Simulation summary

Formula; System; Functional; Remark; Percolation threshold energy for long-range hopping above the most stable site, charge state +1 [eV]
H_i in amorphous InGaZnO₄ with a low mass density of 4.75 g/cm³; structure 3, 168 atoms per cell; HSE06 (relaxed in HSE06); "a learned potential made the glass; the activation energy is too high, to judge by measurements"; 1.70